Simulation summary

According to PBEsol+SOC, Li_Pd in L12 TiPd3 (1 out of 24) has a substitution energy of 1.1 eV.

At the r²SCAN+rVV10 level, Zn_Mg in F6 Mg1 Mn1 Rb2 [P4/mmm, No. 123] (1 out of 4) (remark: not the ground state) shows a substitution energy of 3.6 eV.